Computed values

Within GGA-PBE, K2TiAs2 (space group Ibam) is found to have a volume of 32.1 Å³ per atom.